Compound	Space group	System	Theory	Result
FeIr4Zn2Ge	P4/mmm	-	r²SCAN	average Bader volume of Fe 9.3 Å^3; average Bader volume of Ir 17.4 Å^3; average Bader volume of Zn 9.4 Å^3; average Bader volume of Ge 10.8 Å^3
BaPdSbO6	P312	-	r²SCAN	calculated bandgap energy 0.00 eV
Ca3Ni4Sn2	C2/m, no. 12	-	r²SCAN	Ni–Ni nearest-neighbor distance 2.50 angstrom; closest Ni–Sn contact distance 2.51 angstrom; closest Ca–Ni contact distance 2.84 angstrom
Br6CuPd	C2/m, no. 12	-	r²SCAN+rVV10	formation energy from the elements -0.30 eV/atom
YCuAgAl	F-43m	-	r²SCAN	DOS at the Fermi level 0.34 per eV per atom
AgSn2Sb3	Cc	119Sn Mössbauer spectrum	r²SCAN+rVV10	mean isomer shift δ with respect to CaSnO3 or SnO2 2.09 mm/s
AlAuMn	P63/mmc, no. 194	-	r²SCAN	400–700 nm absorption cross section per volume of a sphere in water in the small-particle limit 12 μm²/μm³; 700–1350 nm absorption cross section per volume of a sphere in water in the small-particle limit 5.2 μm²/μm³
BePaPt	P63/mmc, no. 194	-	r²SCAN	reflectivity (450 nm) 50 %; reflectivity (550 nm) 53 %; reflectivity (633 nm) 57 %; reflectivity (650 nm) 58 %